Simulation summary

We ran r2SCAN on aluminum orthoniobate (P21212, no. 18) and found that its hole mass (harmonic mean over directions) is 1.567 m_e.

When AuIn2Pd2Sb (R-3m) is calculated with PBEsol, the density of states within about 0.2 eV of the Fermi level is 0.488 states/eV per atom, the Drude plasma energy (mean over directions) is 5.897 eV, the Drude plasma energy (in the basal plane) is 6.591 eV, the Drude plasma energy (along c) is 4.173 eV, the resistivity times mean free path, ρλ (mean over directions) is 10.81 10⁻¹⁶ Ω m² and the resistivity times mean free path, ρλ (in the basal plane) is 9.466 10⁻¹⁶ Ω m².

When BiCuLa2S5 (Ima2, no. 46) is calculated with r2SCAN, the energy of formation is -1.57 eV/atom.

When Sc4Se3Si (I4/mmm, no. 139) (+1% uniaxial strain along [100]) is calculated with r2SCAN, the lowest optical phonon at the zone centre (negative if imaginary) is 100.3 cm⁻¹.

We ran MACE-MPA-0+D3(BJ) (machine-learned potential) on ordered YAl0.5In0.5O3 (P21/c, no. 14) (remark: without LO-TO splitting) and found that its top optical phonon is 650 cm-1.

We ran LDA on SSn6Te5 (P-3m1, no. 164) (-4.5% biaxial strain in the (10-10) plane) (remark: doubtful: differences from other cells or methods may come from unequal k-meshes, smearings or other settings; without LO-TO splitting) and found that its top optical phonon is 202 cm-1.

When LiNbO3-type ZnGeO3 (R3c) (+1.8% shear strain between [1-100] and [11-20]) is calculated with MACE-MPA-0 (machine-learned potential), the energy relative to the unstrained cell is 1.004 meV/atom and the shear stress is 1.796 GPa.

When NbRu5Si4 (P4/mmm, no. 123) is calculated with PET-OMat-S (machine-learned potential), the lowest optical phonon at the zone centre (negative if imaginary) is 40.81 cm⁻¹.

We ran TASK on AlBGaSb3 (C2221, no. 20) and found that its hole mass (harmonic mean over directions) is 0.163 m_e.

When ordered ZnS0.2Te0.8 (R3m, no. 160) (+2.25% shear strain between [11-20] and [0001]) is calculated with DD-r2SCANH, the theoretical band gap is 1.67 eV.

When α-cristobalite SiO2 (P41212) (+1% biaxial strain in the (110) plane) is calculated with non-SCC DFTB (tight binding), the energy relative to the unstrained cell is 0.369 meV/atom and the mean in-plane stress, positive in tension is 0.449 GPa.

We ran PBEsol on PdF4 (Fdd2) (+2.4% biaxial strain in the (001) plane, other dimensions held) and found that its energy relative to the unstrained cell is 5.925 meV/atom and its mean in-plane stress, positive in tension is 2.992 GPa.

We ran revTPSS on CrRbS2 (R3m, no. 160) (+1% biaxial strain in the (10-10) plane) and found that its largest spin moment on one atom is 3.005 μB.

When AlGaS4Sr (P4/nbm, no. 125) is calculated with CAM-B3LYP (remark: without LO-TO splitting), the top optical phonon is 498 cm-1.

When TaAlIr3 (Cmcm) is calculated with OFR2, the volume is 14.8 Å³/atom.

When Ru2VZn (P4/mmm, no. 123) (-0.5% uniaxial strain along [110]) is calculated with HSE06, the volume is 13.2 Å³/atom.